| Crystal | Symmetry | Functional | Computed E_gap [eV] |
|---|---|---|---|
| Sn2SeI2 | R-3m | DD-r2SCANH with spin-orbit coupling | 1.10 |